Calculated properties

| crystal | space group | system | experimental value | theory | remark | result |
|---|---|---|---|---|---|---|
| (100) Nb2SnBaO8 surface | C2/m | 13.5 Å thick layer | - | HSE06 | - | CBM depth below vacuum 4.03 eV |
| orthorhombic barium orthosilicate | - | - | formation enthalpy = -549.03 kcal/mol (298 K) | r²SCAN | - | formation energy per atom -3.26 eV/atom |
| Hf2ZrZnP | Cmc21 | - | - | BLYP | doubtful: it includes the strain energy of another functional's geometry | formation energy per atom -0.51 eV/atom |
| (100) platinum monoboride surface | I4/mmm | 9.5 Å thick layer | - | TM | - | D(E) averaged from about 0.2 eV below to about 0.2 eV above EF 0.308 states/eV per atom |
| SnPb5S3Se3 | P3m1 | - | - | PBEsol | - | bulk modulus K 55 GPa |
| HgCa2I4 | R-3m | sheet, 2L | - | HISS+SOC | - | IP 6.56 eV |
| CrYO4F | C2/m | N atom occupying an O lattice site (site 1 of 3), 1 of 16 replaced | - | HSE06 | - | substitution energy 4.63 eV |
| CsFeGaF6 | P312 | - | - | PET-OMat-S (machine-learned potential) | - | lowest Γ-point phonon frequency excluding acoustic modes (imaginary reported as negative) 57.82 1/cm |
| potassium tetrafluoromanganate(III) | P2_1/c | (010) surface, 11.5 Å thick layer | - | r²SCAN | - | net magnetic moment μ 0.67 μB/atom |
| Nb2Ta2Ba5O15 | P3m1 | - | - | PBEsol | - | hole effective mass (harmonic mean over directions) 1.446 m0; formation energy referenced to the P-3m1 phases of Ba5Ta4O15 and Ba5Nb4O15 0.140 meV atom⁻¹ |
| rosiaite (lead metaantimonate) | - | - | - | AM05 | - | formation energy per atom -1.37 eV/atom |
| Au4GeBi2 | P2_1/m | - | - | PBEsol | - | unit cell dimension a 6.718 angstrom; lattice constant b 6.150 angstrom; c-axis lattice parameter 7.608 angstrom; density ρ 13.81 g/cm^3; average nearest-neighbor distance 2.639 angstrom; lattice angle β of the conventional cell 102.0 deg |
| InNi2U2 | P4/mbm | - | - | BEEF-vdW | doubtful: it includes the strain energy of another functional's geometry | formation energy per atom -0.07 eV/atom |
| Fe9HfSc2 | R-3m | neutral Fe antisite on the Sc site, 36-atom cell, chemical potentials of the pure elements | - | PBEsol | - | energy of formation 1.46 eV |
| Ga2SeS | Pm | sheet, 2L | - | r2SCAN+rVV10 | - | IP 5.92 eV |
| ZnSn2MgO4 | Pm | neutral O vacancy (site 1 of 4), 32-atom cell, chemical potentials of the pure elements | - | r2SCAN+D3(BJ) | - | energy of formation 4.51 eV |